formula & symmetry & system & functional & remark & formation enthalpy [eV] \\
\hline
TaMoS$_{3}$Te & Pm, #6 & neutral vacant tantalum site (VTa) (4-fold site), 24-atom host supercell, chemical potentials taken from the elemental phases & rVV10 & - & 3.00 \\
Na$_{3}$InP$_{2}$O$_{8}$ & C2/m, #12 & neutral vacant oxygen site (VO) (site 1 of 3), 42-atom host supercell, chemical potentials taken from the elemental phases & SevenNet-0 (machine-learned potential) & - & 4.61 \\
TaRu$_{2}$RhAl$_{2}$ & P4mm, #99 & neutral antisite rhodium on the aluminum sublattice (RhAl) (next to 5 Al, 4 Rh, 4 Ru and 1 Ta), 48-atom host supercell, chemical potentials taken from the elemental phases & r²SCAN & doubtful & 2.35 \\
MgZn$_{2}$WO$_{6}$ & R3, #146 & neutral vacant tungsten site (VW), 40-atom host supercell, chemical potentials taken from the elemental phases & HSE06 & doubtful: it includes the strain energy of another functional's geometry & 17.03 \\
Hf$_{2}$Pt$_{9}$Bi & P4/mmm, #123 & neutral vacant hafnium site (VHf), 24-atom host supercell, chemical potentials taken from the elemental phases & r²SCAN & - & 4.68 \\
LiBa$_{2}$PtO$_{6}$ & Fm$\bar{3}$m, #225 & neutral vacant barium site (VBa), 40-atom host supercell, chemical potentials taken from the elemental phases & PET-MAD-S 1.6 (machine-learned potential) & - & 9.86 \\
Ta$_{3}$VN$_{4}$ & P$\bar{6}$m2, #187 & neutral interstitial oxygen (O$_{\mathrm{i}}$), 32-atom host supercell, chemical potentials taken from the elemental phases & BLYP & doubtful: it includes the strain energy of another functional's geometry & 5.69 \\
ordered Rb$_{0.5}$K$_{2.5}$As & P3m1, #156 & neutral vacant potassium site (VK) (next to 3 As, 3 K and 3 Rb), 24-atom host supercell, chemical potentials taken from the elemental phases & r2SCAN+D3(BJ)-ATM & - & 1.30 \\
ordered W$_{0.25}$Mo$_{0.75}$S$_{1.5}$Te$_{0.5}$ & Pm, #6 & neutral interstitial hydrogen (H$_{\mathrm{i}}$), 24-atom host supercell, chemical potentials taken from the elemental phases & LDA & doubtful: it includes the strain energy of another functional's geometry & 0.75 \\
MgBi2Te4 & R-3m & neutral Te-on-Bi antisite, 28-atom cell, from the pure elements & SevenNet-0 (machine-learned potential) & doubtful: it includes the strain energy of another functional's geometry & 0.83 \\
NbCuIn2 & P4/mmm & neutral Nb vacancy, 32-atom cell, from the pure elements & HSE06 & doubtful: it includes the strain energy of another functional's geometry & 0.46 \\
Ca2Al2Se5 & P-3m1 & neutral Ca vacancy, 36-atom cell, from the pure elements & rev-vdW-DF2 & - & 5.87 \\
lead iron tantalate & Amm2, #38 & neutral vacant oxygen site (VO) (next to 2 Ta), 30-atom host supercell, chemical potentials taken from the elemental phases & r²SCAN & not the ground state & 4.97 \\
Ca$_{2}$Zn$_{3}$GaGe$_{4}$ & P$\bar{4}$m2, #115 & neutral antisite zinc on the germanium sublattice (ZnGe) (site 3 of 3), 30-atom host supercell, chemical potentials taken from the elemental phases & r²SCAN & - & 0.27 \\
GaAl5 & P-3m1 & neutral Al-on-Ga antisite, 24-atom cell, Ga-rich & optB86b-vdW & doubtful: it includes the strain energy of another functional's geometry & -0.10 \\
ordered Ag$_{3}$Ta$_{0.5}$Nb$_{0.5}$S$_{4}$ & P$\bar{4}$m2, #115 & neutral interstitial copper (Cu$_{\mathrm{i}}$), 32-atom host supercell, chemical potentials taken from the elemental phases & r2SCAN+D3(BJ)-ATM & doubtful: it includes the strain energy of another functional's geometry & 1.22 \\